Calculated properties

B19 AuTi, +0.5% equibiaxial strain in (001) | r²SCAN+rVV10 | magnetic moment: 0.56 μB per atom
Zn2PtSrSi [No. 107] | optB88-vdW | volume: 19.7 Å³ per atom